DFT results

Task: estimate the B2GP-PLYP-D3(BJ)//ωB97X-D3(BJ) result for gaseous RhCp(CO)(N2) (name: carbonyl(cyclopentadienyl)(dinitrogen)rhodium) (remark: not checked against measurements).
Answer: ionization energy without geometry relaxation 7.27 eV, adiabatic ionisation potential (AIP) 7.13 eV, adiabatic EA (anion relaxes to weakly associated fragments) 0.51 eV and VDE (anion optimizes to a loose complex of fragments) 2.20 eV

Task: estimate the r2SCAN result for hydrogen interstitial (H_i) in a-In-Sn-Zn-O with In:Sn:Zn = 3:1:2 (H bound to a pair of In atoms at distances of 1.84 and 2.30 Å, q = -1, no O closer to H than the one at 2.48 Å) (remark: a learned potential made the glass; this method's wavenumbers just missed their lab check).
Answer: frequency of the highest harmonic H mode 1440 cm⁻¹ and Bader atomic charge of H -0.47 e

Q: What does r2SCAN give for an In atom (bonded to 6 O at 2.14 to 2.34 Å) in amorphous InGaZnO_x (In/Ga/Zn molar ratio 5/1/6) (quenched structure 3, no defects) (remark: such values missed their lab check, which had only other elements; a learned potential made the glass)?
A: The indium-115 quadrupolar coupling C_Q is -44 MHz and the η_Q is 0.59.

Q: What does LDA give for rutile TiO2 with 2 La for Ti and 1 O vacancy in 16 formula units (lowest arrangement found, stress-free, space group P1, the ideal rutile cell's axes a ≤ b) (remark: the same calculation in r2SCAN+rVV10 missed its lab check; the rutile cell is partly reconstructed; the rutile cell can't hold a distortion that may lower it; the cell is polar, so this may be a frozen ferroelectric's response; undoped rutile TiO2 comes out much too soft)?
A: The wavenumber of the soft transverse optical phonon polarised along a is 58 cm⁻¹, the soft TO mode frequency for E ∥ b is 51 cm⁻¹, the frequency of the soft mode polarized along c is 58 cm⁻¹, the soft-mode dielectric strength normalised to the sum over all polar phonons (E ∥ a) is 0.07, the proportion of the ionic dielectric response along b arising from the soft phonon is 0.26 and the fractional soft-mode contribution to ε_ion along c is 0.12.

Task: estimate the CCSD(T) with measured sublimation enthalpies result for the reaction Mo(CO)6(g) + 3 O2(g) → Mo(s) + 6 CO2(g).
Answer: heat of reaction at 298 K (ΔH) -14.86 eV

Task: estimate the rev-vdW-DF2 result for Co(acac)2(ad) + H(ad) → Co(acac)(ad) + acacH(ad) on the (0001) face of cobalt (Hacac: acetylacetone (enol), acac: acetylacetonate) (remark: this method puts whole depositions too far uphill).
Answer: surface reaction energy ΔE, each adsorbate in its own cell 0.85 eV

Task: estimate the HSE06 result for interstitial gold in gallium nitride (GaN) (most favourable atomic arrangement for each defect charge) (remark: a charge isn't stable at this strain; not checked against measurements).
Answer: (+2/+1) charge transition level above the VBM at -2% biaxial strain in the (001) plane -0.248 eV and Fermi level above E_V at which the stable charge state changes between +2 and +1, for the lowest-energy defect orientation at -1% strain under uniaxial stress along [100] -0.043 eV

Q: What does HSE06 give for a silicon-on-gallium substitution in indium gallium zinc oxide (ZnInGaO4) (#160) (using elemental reference phases for the atomic chemical potentials) (remark: not checked against measurements)?
A: The formation energy with the Fermi level at midgap is -2.85 eV, the stable charge state q at midgap E_F is 1 e and the formation energy at the VBM for charge state +1 is -4.37 eV.

Q: What does ωB97X-D3(BJ) give for the gas-phase reaction MoOF4 + SiF(OH)(OSiH3)2 → Mo(OSiF(OSiH3)2)(OH)F4 (second reactant: a molecular model of a silanol beside a fluoride; surface modeled: silica)?
A: The activation entropy ΔS‡ at 298 K and 1 bar for the singlet pathway from isolated reactants is -207.4 J/(mol K) and the ΔZPE‡ (singlet, relative to separated reactants) is -5.1 kJ mol⁻¹.

Q: What does HSE06 on r2SCAN+rVV10 geometries give for polar orthorhombic (Pca21) Hf0.5Zr0.5O2 with Ge on 3.12% of the cation sites and uncompensated vacancies on 1.56% of the O sites (stress-free, one quasi-random Zr16Hf15GeO63 cell, uniform polarization reversal with the polar and spacer layers swapping roles) (remark: another path to the same state is lower)?
A: The calculated energy gap (at the transition state) is 3.82 eV.

Q: What does ωB97X-D3(BJ) give for a ligand-transfer intermediate in the gas-phase reaction Ga(CH3)3 + AlH3 → GaH(CH3)2 + AlH2(CH3) (on the singlet surface, new bonds made with the old ones still present)?
A: The r_Al–C (bond formed during the reaction) is 2.10 Å and the bond order (Mayer) of the Al–C bond formed on going from reactants to products is 0.67.

Task: estimate the r2SCAN result for a free-standing 0.5 nm thick (111) film of TiSi2 (Fddd) (with a the shortest axis and c the longest, 8 atomic layers, both faces Si-terminated and cut 0.28 Å above the next Si layer, 300 K, current along [1-10]) (remark: not checked against measurements; partly reconstructed from the ideal cut).
Answer: ballistic conductance per unit width 2.14 G₀/nm, Sharvin conductance per unit area 0.334 ×10¹⁵ S/m², ballistic G/A as a fraction of the bulk value 0.537 and fraction of bulk conductivity at the same constant scattering time 0.273

Task: estimate the LAK + Landauer transport result for an hcp Os bicrystal boundary of symmetric tilt type, GB plane (30-31), tilt axis [1-210] (remark: the same calculation in r2SCAN missed its lab check).
Answer: RA 1.17 fΩ m², mean electron reflectivity 57.0 % and G/A (Landauer) 0.4864 ×10¹⁵ S/m²

Task: estimate the a mean-field microkinetic model on optB88-vdW//rev-vdW-DF2 (worse than guessing on published processes) result for thermal ALD of Ru on Ru(0001) from Ru(PF3)5, then HCHO (doses: 10 Pa for 2 s then 100 Pa for 10 s, with 5 s purges) (remark: this model missed its lab check; no growth of Ru, with solid C favoured; that may be false, as this functional puts deposition too far uphill).
Answer: net GPC (Ru, 100 °C) 0.00 atoms/nm², net GPC (Ru, 300 °C) 0.00 atoms/nm² and net GPC (Ru, 400 °C) 0.00 atoms/nm²

Task: estimate the PBEsol on r2SCAN geometries result for slip by [100] on (010) in platinum silicide (PtSi) (#62) (1.80 Å gap between the atomic planes sheared past each other, unit cell with b < a < c) (remark: not checked against measurements).
Answer: unstable SFE with out-of-plane relaxation only 1805 mJ/m²

Task: estimate the RPBE on rescaled r2SCAN geometries result for N trapped at a vacancy of Ta in tantalum carbide (TaC) (#225) (N coordination: 5 Ta, host C off-site) (remark: not checked against measurements).
Answer: binding energy of interstitial nitrogen to the vacancy excluding ZPE (positive for attraction) 2.85 eV and vacancy trap binding energy for the nitrogen interstitial (attraction positive, r2SCAN ZPVE included) 2.91 eV